Relaxed structures from a DFT study of interstitial Cu at the perfect screw dislocation in ZnSe (F-43m)

They can include metastable forms and reference structures, such as a clean host or a free molecule. Learned potentials proposed many of the starting structures, and made any amorphous part.

The defect in the dipole's cell (CuSe288Zn288), relaxed in r2SCAN:
577
Lattice="21.2817 -19.6264 2.0022 20.5827 19.6264 -2.0039 0 0 16.0278" pbc="T T T"
Zn 30.055 10.258 -0.932
Se 13.796 9.328 -0.84
Se 27.721 9.486 -0.739
Zn 16.117 10.129 -0.681
Se 16.123 12.579 -0.691
Se 18.461 6.075 -0.55
Se 25.407 6.194 -0.562
Se 20.765 9.382 -0.585
Zn 23.067 10.237 -0.6
Se 23.073 12.689 -0.554
Zn 18.426 13.429 -0.565
Zn 25.38 13.533 -0.623
Zn 20.759 6.931 -0.514
Zn 18.477 3.624 -0.368
Se 18.41 15.882 -0.43
Zn 20.705 16.739 -0.375
Se 20.616 19.187 -0.093
Zn 16.345 0.337 0.04
Zn 23.21 0.433 0.008
Se 27.814 -0.379 0.051
Se 14.084 -0.516 0.15
Zn 21.039 -2.89 0.307
Se 5.657 2.925 0.312
Se 25.723 -3.645 0.394
Zn 14.113 -2.933 0.538
Zn 28.046 -2.861 0.48
Zn 35.893 3.568 0.532
Zn 7.928 3.8 0.579
Se 7.961 6.229 0.705
Se 30.409 -6.937 0.773
Zn 11.809 -6.16 0.921
Se 11.806 -3.724 0.943
Se 33.503 2.857 0.896
Se 10.298 9.392 0.932
Zn 32.747 -6.202 1.03
Se 32.764 -3.743 0.988
Zn 33.111 0.446 0.962
Zn 10.31 6.934 1.041
Zn 31.221 7.003 0.981
Se 31.22 9.443 1.05
Zn 12.631 10.156 1.136
Se 9.47 -6.918 1.175
Se 28.879 6.26 1.249
Zn 35.106 -3.024 1.337
Se 12.673 2.722 1.3
Zn 28.806 3.844 1.324
Se 14.968 6.039 1.318
Se 17.286 9.323 1.335
Zn 26.551 10.291 1.284
Zn 14.962 13.379 1.306
Zn 7.11 -2.843 1.433
Zn 17.28 6.869 1.431
Zn 24.232 6.996 1.445
Se 24.244 9.443 1.396
Zn 19.59 10.176 1.413
Se 19.596 12.629 1.436
Se 26.561 12.739 1.357
Se 4.783 -3.638 1.539
Zn 14.976 3.573 1.503
Se 21.938 6.134 1.499
Zn 21.898 13.482 1.461
Se 26.565 2.929 1.608
Se 21.881 15.935 1.607
Se 19.667 2.818 1.666
Zn 21.949 3.687 1.671
Se 6.894 -0.37 1.817
Zn 2.307 0.436 1.912
Zn 37.342 0.352 1.937
Se 35.104 -0.635 1.974
Se 24.385 -0.402 2.037
Zn 19.786 0.38 2.009
Zn 26.622 0.51 2.008
Se 17.515 -0.482 2.066
Zn 12.787 0.286 2.057
Zn 8.999 0.638 2.242
Se 20.007 -16.807 2.302
Zn 22.301 -15.939 2.274
Se 22.224 -3.694 2.33
Zn 4.481 3.745 2.328
Zn 17.574 -2.925 2.353
Zn 24.523 -2.853 2.363
Se 22.281 -13.491 2.451
Zn 17.618 -12.748 2.532
Zn 24.583 -12.638 2.503
Zn 19.932 -9.446 2.535
Se 19.937 -6.992 2.505
Zn 22.241 -6.148 2.484
Se 15.283 -3.765 2.533
Se 37.099 2.76 2.465
Se 17.624 -10.292 2.616
Se 24.593 -10.185 2.554
Se 26.918 -6.893 2.592
Zn 15.293 -6.205 2.64
Se 29.266 -3.616 2.552
Se 9.138 3.011 2.606
Se 15.298 -13.591 2.673
Zn 26.905 -9.351 2.672
Zn 29.248 -6.098 2.741
Zn 12.979 -9.439 2.834
Se 12.975 -6.995 2.896
Se 31.793 -0.416 2.944
Zn 32.385 3.763 2.928
Zn 31.614 -2.911 2.958
Zn 10.657 -2.843 2.974
Se 32.383 6.189 2.962
Se 33.914 -7.016 3.063
Se 11.476 6.085 3.091
Zn 30.051 10.272 3.087
Zn 8.306 -6.077 3.215
Se 10.782 -0.443 3.229
Zn 11.521 3.625 3.209
Se 13.795 9.33 3.167
Se 30.013 3.07 3.316
Zn 13.806 6.873 3.289
Zn 27.701 7.052 3.276
Se 27.721 9.489 3.272
Zn 16.119 10.123 3.324
Se 16.13 12.57 3.311
Se 36.241 -3.805 3.385
Se 8.313 -3.617 3.378
Se 25.408 6.193 3.448
Se 20.766 9.383 3.42
Zn 23.069 10.237 3.405
Zn 18.429 13.427 3.442
Zn 25.383 13.532 3.382
Zn 29.808 0.716 3.499
Se 18.463 6.074 3.453
Zn 20.76 6.932 3.492
Se 23.075 12.689 3.451
Zn 38.529 -2.941 3.59
Zn 3.597 -2.843 3.574
Se 16.186 2.77 3.559
Zn 18.477 3.624 3.637
Zn 25.396 3.754 3.607
Se 18.42 15.877 3.575
Zn 20.71 16.74 3.631
Se 23.127 2.871 3.694
Se 38.478 -0.493 3.912
Se 3.47 -0.393 3.883
Zn 40.748 0.384 3.948
Zn 5.724 0.505 3.869
Se 20.624 19.186 3.917
Se 20.957 -0.441 4.037
Zn 16.344 0.338 4.046
Zn 23.226 0.433 4.017
Se 27.803 -0.383 4.062
Se 14.084 -0.514 4.157
Se 23.48 -16.751 4.255
Zn 18.822 -15.995 4.343
Zn 21.044 -2.888 4.314
Se 5.656 2.925 4.319
Se 18.751 -3.736 4.366
Se 25.721 -3.644 4.402
Se 18.798 -13.545 4.514
Se 25.759 -13.438 4.506
Zn 21.105 -12.693 4.466
Se 21.108 -10.24 4.535
Se 23.422 -6.939 4.499
Zn 18.768 -6.184 4.507
Zn 14.114 -2.931 4.545
Zn 28.045 -2.866 4.499
Zn 35.891 3.567 4.54
Zn 16.464 -9.466 4.635
Zn 23.416 -9.394 4.551
Se 16.463 -7.019 4.633
Zn 25.731 -6.107 4.573
Zn 7.927 3.8 4.586
Zn 14.154 -12.72 4.712
Zn 28.064 -12.602 4.69
Se 28.076 -10.155 4.695
Se 7.961 6.228 4.711
Se 14.144 -10.272 4.811
Se 30.412 -6.933 4.783
Zn 30.412 -9.396 4.903
Zn 11.81 -6.156 4.93
Zn 33.074 0.435 4.858
Se 33.502 2.855 4.872
Se 10.298 9.392 4.939
Zn 32.752 -6.188 5.037
Se 11.806 -3.721 4.95
Se 32.763 -3.73 4.991
Zn 10.31 6.934 5.048
Zn 31.222 7.008 5.007
Se 31.22 9.448 5.064
Zn 12.63 10.162 5.142
Se 9.469 -6.908 5.187
Se 12.673 2.722 5.306
Se 14.968 6.038 5.324
Se 28.881 6.263 5.264
Se 17.29 9.315 5.337
Zn 26.549 10.293 5.295
Zn 14.959 13.381 5.295
Zn 35.08 -2.931 5.37
Zn 7.112 -2.844 5.438
Zn 28.819 3.846 5.364
Zn 17.281 6.864 5.437
Se 24.243 9.444 5.404
Zn 19.591 10.174 5.419
Se 19.6 12.627 5.442
Se 26.56 12.741 5.366
Se 4.786 -3.638 5.544
Zn 14.976 3.572 5.509
Se 21.937 6.135 5.506
Zn 24.231 6.997 5.452
Zn 21.9 13.481 5.466
Se 26.575 2.93 5.623
Se 21.886 15.933 5.612
Se 19.666 2.819 5.671
Zn 21.947 3.688 5.676
Se 6.897 -0.37 5.821
Se 35.058 -0.522 5.855
Zn 2.311 0.437 5.92
Zn 37.315 0.369 5.931
Zn 19.786 0.381 6.012
Zn 26.642 0.511 6.036
Se 17.515 -0.481 6.071
Se 24.398 -0.398 6.05
Zn 12.788 0.286 6.064
Zn 9.002 0.637 6.245
Se 20.014 -16.804 6.308
Zn 22.306 -15.938 6.282
Se 22.227 -3.691 6.337
Zn 4.48 3.745 6.336
Zn 17.575 -2.924 6.359
Zn 24.525 -2.849 6.374
Se 22.284 -13.489 6.458
Zn 17.618 -12.746 6.541
Zn 24.586 -12.637 6.51
Zn 19.934 -9.444 6.543
Se 19.939 -6.99 6.512
Zn 22.243 -6.146 6.491
Se 15.284 -3.763 6.539
Se 37.11 2.779 6.471
Se 17.625 -10.289 6.623
Se 24.593 -10.185 6.561
Se 26.916 -6.894 6.599
Zn 15.294 -6.203 6.647
Se 29.261 -3.62 6.564
Se 9.138 3.011 6.612
Se 15.3 -13.588 6.679
Zn 26.905 -9.351 6.679
Zn 29.245 -6.097 6.75
Zn 12.98 -9.435 6.845
Se 12.975 -6.991 6.904
Se 31.792 -0.438 6.912
Zn 32.44 3.744 6.95
Zn 31.612 -2.907 6.971
Zn 10.657 -2.842 6.983
Se 32.395 6.174 6.97
Se 33.909 -7.011 7.071
Se 11.476 6.084 7.097
Zn 30.052 10.268 7.102
Zn 8.304 -6.074 7.228
Se 10.783 -0.443 7.237
Zn 11.521 3.624 7.216
Se 13.795 9.327 7.17
Se 30.046 3.076 7.34
Zn 13.805 6.871 7.294
Zn 27.7 7.054 7.288
Se 27.719 9.491 7.282
Zn 16.121 10.116 7.323
Se 16.134 12.559 7.298
Se 36.252 -3.808 7.353
Se 8.312 -3.615 7.388
Se 20.764 9.383 7.428
Zn 23.066 10.238 7.413
Zn 18.427 13.43 7.443
Zn 25.38 13.534 7.391
Se 18.461 6.074 7.462
Se 25.405 6.195 7.456
Zn 20.759 6.932 7.499
Se 23.073 12.689 7.46
Zn 38.53 -2.929 7.584
Zn 3.601 -2.844 7.579
Zn 29.886 0.725 7.602
Se 16.185 2.77 7.566
Zn 18.476 3.624 7.645
Zn 25.391 3.756 7.613
Se 18.423 15.88 7.572
Zn 20.712 16.739 7.633
Se 23.122 2.872 7.699
Se 38.466 -0.491 7.897
Se 3.479 -0.393 7.886
Zn 40.731 0.383 7.946
Zn 5.731 0.505 7.873
Se 20.634 19.187 7.907
Se 20.95 -0.442 8.04
Zn 23.216 0.433 8.017
Se 27.84 -0.369 8.082
Zn 33.902 0.25 8.054
Zn 16.345 0.338 8.052
Se 14.084 -0.515 8.164
Se 23.479 -16.751 8.264
Zn 18.829 -15.989 8.349
Zn 21.042 -2.888 8.32
Se 5.657 2.925 8.326
Se 18.749 -3.736 8.373
Se 25.725 -3.639 8.41
Se 18.804 -13.539 8.521
Se 25.758 -13.438 8.514
Zn 21.109 -12.689 8.473
Se 21.111 -10.237 8.542
Se 23.424 -6.936 8.507
Zn 18.767 -6.185 8.514
Zn 28.051 -2.856 8.514
Zn 35.889 3.584 8.549
Zn 16.466 -9.466 8.643
Zn 23.418 -9.392 8.558
Se 16.463 -7.019 8.64
Zn 25.733 -6.102 8.58
Zn 14.114 -2.932 8.552
Zn 7.928 3.799 8.592
Zn 14.16 -12.72 8.722
Zn 28.063 -12.604 8.698
Se 28.075 -10.158 8.702
Se 7.96 6.227 8.719
Se 14.146 -10.271 8.818
Se 30.41 -6.938 8.788
Se 33.594 2.708 8.79
Zn 30.41 -9.398 8.909
Zn 11.809 -6.157 8.939
Se 10.296 9.387 8.945
Zn 32.743 -6.167 9.043
Se 11.806 -3.722 8.958
Se 32.756 -3.723 9.009
Zn 31.231 6.984 9.016
Zn 10.309 6.931 9.055
Se 31.223 9.428 9.073
Zn 12.628 10.155 9.145
Se 9.469 -6.91 9.197
Zn 35.114 -2.943 9.325
Se 12.673 2.721 9.314
Se 14.968 6.038 9.331
Se 28.88 6.259 9.272
Se 17.286 9.32 9.347
Zn 26.546 10.294 9.303
Zn 14.972 13.337 9.294
Zn 7.111 -2.843 9.448
Zn 28.817 3.842 9.366
Zn 17.279 6.867 9.445
Se 24.241 9.444 9.411
Zn 19.588 10.176 9.426
Se 19.594 12.629 9.448
Se 26.558 12.742 9.374
Zn 14.975 3.572 9.516
Se 21.935 6.134 9.513
Zn 24.228 6.997 9.46
Zn 21.896 13.482 9.474
Se 4.784 -3.637 9.553
Se 26.567 2.932 9.626
Se 21.881 15.935 9.621
Se 19.664 2.819 9.679
Zn 21.945 3.687 9.683
Se 6.896 -0.37 9.831
Se 35.031 -0.634 9.918
Zn 37.24 0.269 9.93
Zn 2.319 0.438 9.92
Se 24.38 -0.402 10.049
Zn 19.784 0.38 10.019
Zn 26.618 0.51 10.021
Se 17.514 -0.483 10.078
Zn 12.788 0.285 10.071
Se 20.007 -16.805 10.319
Zn 22.298 -15.94 10.291
Se 22.222 -3.694 10.344
Zn 9.001 0.637 10.256
Zn 4.481 3.745 10.342
Zn 17.573 -2.926 10.367
Zn 24.52 -2.853 10.378
Se 22.281 -13.49 10.466
Zn 17.627 -12.742 10.55
Zn 24.583 -12.638 10.517
Se 19.938 -6.99 10.52
Zn 22.241 -6.148 10.498
Se 15.283 -3.766 10.547
Se 37.092 2.728 10.475
Se 17.627 -10.287 10.631
Se 24.592 -10.186 10.568
Zn 19.935 -9.444 10.551
Se 26.917 -6.895 10.606
Se 29.269 -3.619 10.569
Se 9.139 3.011 10.62
Se 15.314 -13.579 10.687
Zn 26.904 -9.351 10.685
Zn 15.292 -6.207 10.655
Zn 29.245 -6.092 10.75
Zn 12.979 -9.443 10.853
Se 12.974 -6.998 10.912
Zn 32.436 3.597 10.872
Se 32.4 6.072 10.948
Zn 10.656 -2.843 10.99
Zn 31.613 -2.829 10.987
Se 31.804 -0.41 10.962
Se 33.911 -7.022 11.069
Se 11.476 6.083 11.105
Zn 30.052 10.264 11.103
Zn 8.303 -6.074 11.236
Se 10.783 -0.443 11.244
Zn 11.521 3.623 11.223
Se 13.794 9.325 11.178
Se 36.284 -3.867 11.325
Se 30.029 3.007 11.319
Zn 13.805 6.87 11.302
Zn 27.698 7.053 11.29
Se 27.718 9.49 11.287
Zn 16.12 10.114 11.339
Se 16.13 12.56 11.322
Se 8.311 -3.615 11.396
Se 20.762 9.384 11.435
Zn 23.064 10.238 11.42
Zn 25.378 13.534 11.398
Se 18.459 6.076 11.47
Se 25.404 6.194 11.462
Zn 20.757 6.933 11.506
Se 23.07 12.69 11.467
Zn 18.427 13.423 11.455
Zn 38.537 -2.945 11.592
Zn 3.597 -2.842 11.588
Zn 29.826 0.629 11.554
Se 16.184 2.769 11.573
Zn 25.388 3.754 11.617
Se 18.421 15.874 11.587
Zn 20.71 16.738 11.644
Se 23.12 2.871 11.707
Zn 18.475 3.625 11.652
Se 38.512 -0.497 11.882
Se 3.473 -0.392 11.896
Zn 40.767 0.384 11.938
Zn 5.727 0.505 11.883
Se 20.626 19.186 11.925
Se 20.948 -0.444 12.049
Zn 23.215 0.432 12.024
Se 27.767 -0.39 12.081
Zn 16.344 0.337 12.06
Se 14.084 -0.516 12.171
Se 23.481 -16.75 12.27
Zn 21.039 -2.891 12.327
Se 5.657 2.925 12.333
Zn 18.799 -16.012 12.359
Se 18.746 -3.74 12.381
Se 25.713 -3.652 12.417
Se 18.797 -13.555 12.53
Se 25.758 -13.438 12.521
Zn 21.101 -12.698 12.48
Se 21.107 -10.244 12.549
Se 23.419 -6.943 12.514
Zn 18.763 -6.189 12.522
Zn 28.035 -2.86 12.498
Zn 35.894 3.545 12.529
Zn 16.457 -9.477 12.65
Zn 23.413 -9.398 12.565
Se 16.458 -7.028 12.648
Zn 25.728 -6.112 12.586
Zn 14.113 -2.933 12.559
Zn 7.928 3.799 12.6
Zn 14.144 -12.746 12.722
Zn 28.063 -12.604 12.704
Se 28.073 -10.159 12.709
Se 7.961 6.227 12.726
Se 14.139 -10.293 12.826
Se 30.407 -6.942 12.793
Zn 30.408 -9.402 12.915
Zn 11.809 -6.16 12.945
Zn 33.042 0.386 12.883
Se 33.512 2.806 12.907
Zn 32.745 -6.204 13.046
Se 32.761 -3.755 13.004
Se 11.806 -3.725 12.965
Zn 31.24 6.957 12.978
Se 10.297 9.389 12.953
Zn 10.31 6.932 13.062
Se 31.225 9.409 13.064
Se 9.469 -6.914 13.202
Zn 12.631 10.151 13.155
Zn 35.11 -3.072 13.279
Se 12.673 2.721 13.321
Zn 28.824 3.831 13.327
Se 14.968 6.038 13.339
Se 28.886 6.248 13.266
Zn 26.546 10.294 13.307
Zn 14.965 13.356 13.312
Se 17.286 9.321 13.361
Se 24.24 9.444 13.417
Zn 19.589 10.175 13.435
Se 26.558 12.742 13.379
Zn 7.109 -2.842 13.455
Se 35.157 -0.651 13.488
Zn 14.976 3.572 13.524
Se 21.935 6.134 13.52
Zn 17.28 6.868 13.455
Zn 24.228 6.997 13.465
Se 19.594 12.628 13.46
Zn 21.896 13.481 13.483
Se 4.782 -3.636 13.561
Se 26.571 2.931 13.629
Se 21.879 15.935 13.631
Se 19.663 2.818 13.686
Zn 21.944 3.687 13.69
Se 6.894 -0.369 13.839
Zn 2.313 0.437 13.934
Zn 37.355 0.357 13.893
Zn 19.783 0.379 14.027
Zn 26.606 0.512 14.035
Se 17.513 -0.484 14.086
Se 24.373 -0.404 14.064
Zn 12.788 0.285 14.078
Se 20.011 -16.807 14.323
Zn 22.301 -15.938 14.296
Zn 9 0.637 14.263
Zn 4.481 3.745 14.349
Se 22.22 -3.697 14.352
Zn 17.572 -2.927 14.374
Zn 24.518 -2.855 14.385
Se 22.282 -13.489 14.473
Zn 24.584 -12.637 14.524
Se 19.935 -6.995 14.526
Zn 22.238 -6.151 14.505
Se 37.09 2.752 14.484
Zn 17.611 -12.755 14.551
Se 17.621 -10.298 14.638
Se 24.593 -10.185 14.575
Zn 19.929 -9.45 14.556
Se 26.92 -6.892 14.613
Se 15.282 -3.768 14.554
Se 29.276 -3.61 14.569
Se 9.139 3.011 14.627
Se 15.296 -13.606 14.692
Zn 26.906 -9.35 14.692
Zn 15.29 -6.209 14.661
Zn 29.25 -6.091 14.756
Zn 12.976 -9.448 14.854
Se 12.973 -7.003 14.917
Zn 32.397 3.723 14.932
Zn 31.632 -2.898 14.971
Zn 10.656 -2.843 14.996
Se 31.857 -0.416 15.023
Se 32.387 6.158 14.978
Se 33.913 -7.022 15.082
Se 11.476 6.085 15.112
Zn 8.303 -6.074 15.239
Se 10.783 -0.444 15.25
Zn 11.522 3.624 15.23
Se 30.019 3.049 15.326
Zn 13.807 6.872 15.31
Zn 27.703 7.048 15.286
Se 36.251 -3.823 15.359
Se 8.311 -3.615 15.401
Zn 29.837 0.688 15.501
Zn 38.536 -2.946 15.598
Zn 3.596 -2.843 15.596
Se 16.185 2.77 15.581
Zn 25.389 3.756 15.619
Cu 35.125 -0.675 15.747
Se 23.122 2.871 15.713
Se 38.466 -0.491 15.908
Se 3.471 -0.393 15.906
Zn 5.725 0.505 15.891
Zn 40.749 0.382 15.955
Se 20.946 -0.444 16.057
Se 23.48 -16.751 16.277
Zn 18.816 -16.001 16.361
Se 18.747 -3.739 16.388
Se 18.794 -13.55 16.534
Se 25.758 -13.438 16.528
Zn 21.102 -12.696 16.486
Se 23.422 -6.94 16.52
Zn 18.764 -6.188 16.528
Se 21.107 -10.242 16.555
Zn 23.414 -9.396 16.571
Zn 25.732 -6.108 16.592
Zn 14.153 -12.733 16.726
Zn 28.063 -12.603 16.711
Se 28.075 -10.157 16.716
Zn 16.461 -9.472 16.655
Se 16.46 -7.024 16.654
Se 14.142 -10.282 16.831
Zn 30.41 -9.4 16.922
